Computed values

1. AlSc2InN4 in I4/mmm, O_N center (next to 1 Al, 1 In and 4 Sc), 1 out of 16: DFT (PBEsol) lattice constant a 4.421 Å, lattice constant c 8.897 Å, mean distance from the doped site to its 6 nearest neighbours 2.273 Å, change in volume per atom 0.008 %
2. GeAsSe, V_Ge^{×} center (site 1 of 2) in a sheet, 24-atom simulation cell: r2SCAN meta-GGA ionization potential 5.1 eV
3. Ga2PSb in R3m, Sb_P^{×} center, 28-atom simulation cell: DFT-LDA density of states within about 0.4 eV of the Fermi level 0.049 states/eV per atom
4. wurtzite CdSe in P63mc, (11-20) surface, 4.3 Å film: DFT (PBE) (remark: doubtful: it includes the strain energy of another functional's geometry) surface energy 0.2 J/m2
5. Sn3SeTe2 in P-3m1, Se_i^{×} center, vs. pure elements, 24 atoms/cell: PET-MAD-S 1.6 (machine-learned potential) formation energy 1.5 eV
6. CdHgSSe (11-20) in P3m1, t_film = 8.6 Å: HSE06+D3(BJ) electron affinity 4.4 eV
7. AlIn3Se4 in P1, sheet, 4 layers: r2SCAN+D3(BJ) mean distance to the nearest neighbour 2.541 Å, height between the outermost atoms 17.85 Å, mean spacing of the layers 4.865 Å
8. CuAlSi2N4 in I-4: DFT (PBE) calculated widest gap near the Fermi level 2.102 eV, calculated gap between filled and empty levels 2.102 eV
9. Cd2SSe in P3m1, (11-20) surface, 8.6 Å film: DFT (PBEsol) ionization potential 5.9 eV
10. rhombohedral arsenic, isolated sheet, layer count 2: DFT-LDA electron affinity 4.2 eV
11. In4NAs2Sb in Pmm2, C substituting for As (site 1 of 2), 12.5% C: DFT (PBEsol) density of states within about 0.4 eV of the Fermi level 0.183 states/eV per atom
12. GaAlSb2 (11-20) in R3m, t_film = 6.6 Å: DFT-LDA surface energy 0.7 J/m2